* perovskite KNbO3, (111) film at +2% biaxial strain, space group Cm, pseudocubic axes a ≤ b ≤ c: PBEsol on r²SCAN+rVV10 geometries (remark: not checked against measurements) a-axis Born effective charge averaged over the K atoms 1.17 e, avg. K Born effective charge (BEC, bb component) 1.17 e, mean Born effective charge Z*cc of K 1.17 e, a-axis Born effective charge averaged over the Nb atoms 7.53 e, avg. Nb Born effective charge (BEC, bb component) 7.48 e, mean Born effective charge Z*cc of Nb 7.48 e